Simulation summary

ordered Sr$_{0.5}$Ba$_{0.5}$ZrO$_3$ in No. 123
functional: DFT-r2SCAN
formation energy: -3.62 eV atom⁻¹

CdPb$_3$S$_4$ in No. 166
functional: DFT-PBEsol
hole conductivity effective mass (directional harmonic mean): 0.285 m_0